We ran PBEsol on HSE06 geometries on Cu on Zr's site in monoclinic ZrO2 (P21/c) (charge +2, spin 3/2, about C1 symmetry, nucleus: Zr with 7 O at 2.04 to 2.36 Å, 2.36 Å from the atom with the most spin) (remark: hardly checked against measurements for such a metal; a lower, rearranged state exists; the ground state is unsure; the isotropic part lacks core polarization) and found that its axial ⁹¹Zr hyperfine coupling b (A∥ = a + 2b) is -0.17 MHz.